Simulation summary

formula  functional  remark  thickness gain [Å]  ΔE per cation vs. crystalline oxide [eV]
(Cs,Pa)O_x-inserted amorphous SiO2/HfO2 (inserted cations: 75% Cs, 25% Pa)  r2SCAN meta-GGA  a learned potential made the glass  3.81  -1.34